KNi2Se2(100) surface (I4/mmm), 3.9 Å thick layer | DFT-r2SCAN (remark: doubtful: it includes the strain energy of another functional's geometry) | specific surface energy: 0.36 J/m²
Ge2SbGaTe5 (P3m1), neutral Ge-on-Ga antisite, 36-atom cell, from the pure elements | rev-vdW-DF2 | E_form: 0.22 eV